DFT results

Compound; Space group; Case; measured; Theory; Result
BaPtZn; P63/mmc; -; -; DFT-PBEsol; E_form -0.61 eV per atom
Zn2SeTe; P3m1; at 2 GPa; ZnSe0.5Te0.5 (alloy, F-43m) at ambient pressure: band gap 2.12 eV; RS-DDH; calculated band-gap energy 1.56 eV